Computed values

Within r2SCAN, Er2N4SmTb (space group P2/m, no. 10) is found to have a density of states effective mass for electrons of 0.45 m₀, a CB effective density of states at 300 K of 7.6e+18 per cm³, a ΔE to next CB of 0.01 eV, an effective mass of a hole (m*h) of 0.49 m₀, a density of states effective mass of holes of 0.98 m₀ and a NV (300 K) of 2.4e+19 per cm³. Within r²SCAN+rVV10, Br2Cs5S4Sb (space group Amm2, no. 38) is found to have a density of states effective mass for electrons of 2.8 m₀, a CB effective density of states at 300 K of 1.2e+20 per cm³, a ΔE to next CB of 1.00 eV, an effective mass of a hole (m*h) of 4.9 m₀, a density of states effective mass of holes of 13 m₀ and a NV (300 K) of 1.2e+21 per cm³. ordered NaI0.8Br0.2 (space group I4/mmm, no. 139) was studied in r²SCAN+rVV10, where its density of states effective mass for electrons equals 0.30 m₀, its CB effective density of states at 300 K equals 4.1e+18 per cm³, its ΔE to next CB equals 0.88 eV, its effective mass of a hole (m*h) equals 2.3 m₀, its density of states effective mass of holes equals 4.8 m₀ and its NV (300 K) equals 2.6e+20 per cm³. Mn2GaCr3S8 (space group R-3m) was studied in r2SCAN, where its density of states effective mass for electrons equals 0.55 m₀, its CB effective density of states at 300 K equals 1e+19 per cm³, its energy offset of the next same-spin conduction band equals 0.56 eV, its effective mass of a hole (m*h) equals 2.4 m₀, its density of states effective mass of holes equals 4.0 m₀ and its NV (300 K) equals 2e+20 per cm³. MoO8V2 (space group Cmm2, no. 35) was studied in r²SCAN+rVV10, where its density of states effective mass for electrons equals 1.7 m₀, its CB effective density of states at 300 K equals 5.6e+19 per cm³, its ΔE to next CB equals 1.16 eV, its effective mass of a hole (m*h) equals 2.1 m₀, its density of states effective mass of holes equals 4.7 m₀ and its NV (300 K) equals 2.6e+20 per cm³. Within r²SCAN+rVV10, Fr2KLaCl6 (space group Fm-3m) is found to have a density of states effective mass for electrons of 14 m₀, a CB effective density of states at 300 K of 1.3e+21 per cm³, a ΔE to next CB of 0.00 eV, an effective mass of a hole (m*h) of 3.3 m₀, a density of states effective mass of holes of 12 m₀ and a NV (300 K) of 1e+21 per cm³. Within r2SCAN, CoN2OSr3 (space group P4/mmm, no. 123) is found to have a density of states effective mass for electrons of 7.6 m₀, a CB effective density of states at 300 K of 5.3e+20 per cm³, an energy offset of the next same-spin conduction band of 0.95 eV, an effective mass of a hole (m*h) of 0.59 m₀, a density of states effective mass of holes of 0.71 m₀ and a NV (300 K) of 1.5e+19 per cm³. Co3F8Zn (space group C222, no. 21) was studied in r²SCAN+U, where its density of states effective mass for electrons equals 2.3 m₀, its CB effective density of states at 300 K equals 9e+19 per cm³, its energy offset of the next same-spin conduction band equals 0.07 eV, its separation between Ec↑ and Ec↓ equals 0.05 eV, its density of states effective mass of holes equals 21 m₀ and its NV (300 K) equals 2.4e+21 per cm³. Cl2Nd2O8Ti3 (space group Pbcn, no. 60) was studied in r2SCAN, where its density of states effective mass for electrons equals 12 m₀, its CB effective density of states at 300 K equals 1.1e+21 per cm³, its ΔE to next CB equals 0.00 eV, its effective mass of a hole (m*h) equals 2.1 m₀, its density of states effective mass of holes equals 2.4 m₀ and its NV (300 K) equals 9.3e+19 per cm³. tetragonal barium dioxide (space group I4/mmm, no. 139) was studied in r2SCAN, where its density of states effective mass for electrons equals 0.66 m₀, its CB effective density of states at 300 K equals 1.4e+19 per cm³, its ΔE to next CB equals 1.69 eV, its effective mass of a hole (m*h) equals 2.9 m₀, its density of states effective mass of holes equals 6.2 m₀ and its NV (300 K) equals 3.9e+20 per cm³. Within r²SCAN+rVV10, Cl5CsLiY (space group C2/c, no. 15) is found to have a density of states effective mass for electrons of 4.1 m₀, a CB effective density of states at 300 K of 2.1e+20 per cm³, a ΔE to next CB of 0.09 eV, an effective mass of a hole (m*h) of 11 m₀, a density of states effective mass of holes of 16 m₀ and a NV (300 K) of 1.7e+21 per cm³. K2PbHfTe4 (space group P2/m) was studied in r²SCAN+rVV10, where its density of states effective mass for electrons equals 1.7 m₀, its CB effective density of states at 300 K equals 5.7e+19 per cm³, its ΔE to next CB equals 1.02 eV, its effective mass of a hole (m*h) equals 0.46 m₀, its density of states effective mass of holes equals 0.58 m₀ and its NV (300 K) equals 1.1e+19 per cm³.